According to DFT (r2SCAN), YAu2Tl (Fm-3m) has an atomic volume of 22 Å³/atom.
According to MACE-MPA-0 (machine-learned potential), ordered Ga0.75Al0.25N (R-3m) has a GH of 122.2 GPa, a Hill-averaged Young's modulus of 307.4 GPa, an elastic stiffness coefficient c11 of 421.0 GPa, an elastic stiffness coefficient c12 of 127.7 GPa, an elastic stiffness coefficient c13 of 85.55 GPa and an elastic stiffness coefficient c33 of 464.3 GPa.